Calculated properties

Crystal, Symmetry, Method, Result
CaSc3O2N2, R-3m, "r2SCAN, for the best-conducting or the mean polarisation", photon energy at which transitions between bands give an ε2 of 1 for the best-conducting or the mean polarisation 0.66 eV; energy of the lowest plasmon for the best-conducting or the mean polarisation 2.03 eV
ZnGa5O8, F-43m, "r2SCAN, for the best-conducting or the mean polarisation", photon energy at which transitions between bands give an ε2 of 1 for the best-conducting or the mean polarisation 0.92 eV; energy of the lowest plasmon for the best-conducting or the mean polarisation 1.90 eV
In5 O8 Zn1, #216, "r2SCAN+rVV10, for the best-conducting or the mean polarisation", photon energy at which transitions between bands give an ε2 of 1 for the best-conducting or the mean polarisation 0.47 eV; energy of the lowest plasmon for the best-conducting or the mean polarisation 1.66 eV
In1 Mg3 O4, #221, "r2SCAN, for the best-conducting or the mean polarisation", photon energy at which transitions between bands give an ε2 of 1 for the best-conducting or the mean polarisation 1.45 eV; energy of the lowest plasmon for the best-conducting or the mean polarisation 1.42 eV
Cl1 Hf1 K2 Te2, #194, "r2SCAN+rVV10, for the best-conducting or the mean polarisation", photon energy at which transitions between bands give an ε2 of 1 for the best-conducting or the mean polarisation 0.84 eV
NaSc2ZrO2N2, R-3m, "r2SCAN+rVV10, for the best-conducting or the mean polarisation", photon energy at which transitions between bands give an ε2 of 1 for the best-conducting or the mean polarisation 1.74 eV; energy of the lowest plasmon for the best-conducting or the mean polarisation 1.64 eV